Calculated properties

Formula	Space group	Theory	Hole effective mass along [100] [m_e]	m*h,b [m_e]	Hole effective mass along c [m_e]
BaSrSn	Pnma	r²SCAN	0.22	0.78	1.1